Q: What does DFT (PBEsol) give for nitrogen at the oxygen position (NO) (next to 2 Ge and 1 Sn) in ordered Ge0.5Sn0.5O2 in Cmmm (site fraction 1/16)?
A: The a-axis length is 6.473 Å, the lattice parameter b is 6.590 Å, the c lattice constant is 3.066 Å, the ⟨d⟩ from the doped site to its 3 NNs is 2.019 Å and the atomic volume change ΔΩ/Ω0 is 0.972 %.

Task: estimate the DFT (LDA) result for selenium at the bromine position (Se_Br) (6-fold site) in VLi6Br8 in I4/mmm (site fraction 1/16).
Answer: a-axis length 7.520 Å, c lattice constant 10.69 Å, ⟨d⟩ from the doped site to its 6 NNs 2.481 Å and atomic volume change ΔΩ/Ω0 0.858 %

Task: estimate the DFT (r2SCAN) result for Zn3SeTe2 in P3m1.
Answer: a-axis length 4.223 Å and c lattice constant 10.32 Å

Q: What does DFT (PBEsol) give for iodine at the chlorine position (ICl) (site 3 of 3) in RbCs5Cl6 in P-3m1 (site fraction 1/18)?
A: The a-axis length is 4.862 Å, the c lattice constant is 23.86 Å, the ⟨d⟩ from the doped site to its 6 NNs is 3.665 Å and the atomic volume change ΔΩ/Ω0 is 1.842 %.

Q: What does DFT (PBE) give for Ga substituting for C in LiC in Immm (under -1.5% of biaxial strain in the (100) plane, 1 in 16)?
A: The a-axis length is 3.739 Å, the lattice parameter b is 4.757 Å, the c lattice constant is 5.286 Å, the average nearest-neighbor distance at the doped site is 1.822 Å and the atomic volume change ΔΩ/Ω0 is 2.593 %.

Q: What does DFT (PBE) give for MoHfC in P3m1?
A: The a-axis length is 3.134 Å and the c lattice constant is 5.004 Å.

Task: estimate the PBE+D3(BJ) result for ordered W0.5Mo0.5S0.25Se1.75 in P3m1.
Answer: a-axis length 3.263 Å and c lattice constant 25.34 Å

Q: What does DFT (PBEsol) give for Pt substituting for Ir in fcc Ir in Fm-3m (1 in 27)?
A: The a-axis length is 3.836 Å, the ⟨d⟩ from the doped site to its 12 NNs is 2.733 Å and the atomic volume change ΔΩ/Ω0 is 0.255 %.